Simulation summary

InGaO2, sheet | PET-OMat-S (machine-learned potential) | mean in-plane Young's modulus of the sheet 81.76 N/m